First-principles data

With r2SCAN+rVV10, we obtain for PbZrO4 (P-421m, #113) a formation energy per atom of -2.39 eV per atom.
With r²SCAN, we obtain for layered perovskite Sr2RuO4 (I4/mmm) a formation energy per atom of -2.36 eV per atom.
With r2SCAN+rVV10, we obtain for Sr2GaGeP (Cmc21, #36) a formation energy per atom of -0.90 eV per atom.
With r2SCAN+rVV10, we obtain for Cu2InS3 (Fdd2, #43) a formation energy per atom of -0.53 eV per atom.
Calculations on Ba5In6O14 (Cmc21) with r²SCAN yield a formation energy per atom of -2.19 eV per atom.
With r²SCAN, we obtain for Cu2SnSe2S (Cmc21) a formation energy per atom of -0.35 eV per atom.
Calculations on CuIn2AsS2 (I-4m2, #119) with r²SCAN yield a formation energy per atom of -0.53 eV per atom.
With r2SCAN+rVV10, we obtain for Ca2CdN2 (I4/mmm, #139) a formation energy per atom of -0.73 eV per atom.